Relaxed structures from a DFT study of the reaction O-SiH2Me* + O → O-SiH2(CH2)* + OH (hydrogen abstraction by a radical; following O-H* + SiH3Me → O-SiH2Me* + H2; the grafted Si is bonded to one O of the surface) on α-cristobalite SiO2(101) with 4.9 single silanols per nm²

They can include metastable forms, forms that only their symmetry keeps from distorting, and reference structures, such as a clean host or a free molecule. Many lattices were held, and may come from another functional. Learned potentials proposed many of the starting structures, and made any amorphous part.

A slab (1 C, 19 H, 64 O and 33 Si atoms, net moment 1 μB), relaxed in r2SCAN+rVV10 with the first 40 atoms held:
117
Lattice="12.8567 0 0 -2.0524 12.6918 0 0 0 22.5" pbc="T T F"
H 7.08 2.814 6
H 3.353 5.987 6
H -0.375 9.16 6
H 8.755 12.333 6
H 1.73 0.184 6.474
H 10.859 3.357 6.474
H 7.132 6.53 6.474
H 3.405 9.703 6.474
O 5.86 1.102 7.332
O 2.133 4.275 7.332
O 11.262 7.448 7.332
O 7.535 10.621 7.332
Si 6.589 2.542 7.355
Si 2.862 5.715 7.355
Si -0.866 8.888 7.355
Si 8.264 12.061 7.355
Si 2.254 0.294 7.843
O 9.266 0.518 7.774
Si 11.383 3.467 7.843
O 5.539 3.691 7.774
Si 7.656 6.64 7.843
O 1.812 6.864 7.774
Si 3.929 9.813 7.843
O 10.942 10.037 7.774
O 0 2.816 7.898
O 9.129 5.989 7.898
O 5.402 9.162 7.898
O 1.675 12.335 7.898
Si 5.232 0.017 8.345
O 2.383 1.84 8.29
Si 1.505 3.19 8.345
O 11.512 5.013 8.29
Si 10.634 6.363 8.345
O 7.785 8.186 8.29
Si 6.907 9.536 8.345
O 4.058 11.358 8.29
O 7.806 2.577 8.414
O 4.078 5.75 8.414
O 0.351 8.923 8.414
O 9.48 12.096 8.414
Si 10.774 11.237 8.849
Si 9.108 1.72 8.854
O 10.41 2.677 8.865
Si 5.379 4.894 8.854
O 6.682 5.849 8.866
Si 1.65 8.065 8.853
O 2.952 9.021 8.867
O -0.773 12.187 8.869
O 5.254 0.629 9.841
O 1.534 3.826 9.827
O 10.678 7.012 9.818
O 6.928 10.178 9.824
O 1.45 7.48 10.347
O 10.522 10.659 10.335
O 8.934 1.155 10.357
O 5.195 4.331 10.359
O 0.131 2.117 11.242
O 9.233 5.319 11.203
O 5.479 8.509 11.234
Si 4.619 0.394 11.305
Si 0.879 3.554 11.271
Si 10.004 6.742 11.252
Si 6.27 9.925 11.271
O 1.749 11.685 11.299
O 3.616 1.617 11.641
O -0.164 4.74 11.616
O 8.968 7.931 11.587
O 5.257 11.129 11.625
Si 9.42 1.362 11.891
Si 5.686 4.543 11.89
Si 1.933 7.67 11.882
Si 11.046 10.822 11.855
O -0.338 10.173 11.983
O 10.893 0.746 12.131
O 7.16 3.93 12.123
O 3.411 7.068 12.107
O 9.542 2.927 12.278
O 5.8 6.106 12.282
O 2.038 9.232 12.281
Si 1.176 10.597 12.349
O -1.661 12.376 12.273
O 5.78 0.396 12.428
Si 12.447 1.084 12.38
O 2.043 3.597 12.394
Si 8.707 4.304 12.361
O 11.162 6.761 12.383
Si 4.948 7.475 12.371
O 7.441 9.925 12.388
Si -0.386 5.881 12.746
Si 8.745 9.043 12.747
O 8.365 0.592 12.835
Si 3.374 2.758 12.765
O 4.644 3.755 12.846
O 0.896 6.865 12.83
O 10.032 10.026 12.836
Si 5.072 12.248 12.79
O -0.17 1.765 13.842
O 8.927 5.032 13.808
O 5.111 8.181 13.832
O 1.291 11.227 13.833
H 0.738 1.721 14.178
O 3.015 2.084 14.205
H 9.829 4.98 14.16
O -0.749 5.182 14.173
H 8.671 7.371 14.231
H 6.009 8.201 14.193
O 8.415 8.3 14.157
O 4.927 11.556 14.243
H 4.762 10.607 14.275
H -0.367 4.315 14.352
H 3.58 1.373 14.525
H -0.794 9.147 14.732
Si 1.287 10.566 15.348
C -0.046 9.325 15.501
H 2.603 9.935 15.623
H 1.11 11.706 16.283
H -0.14 8.694 16.381
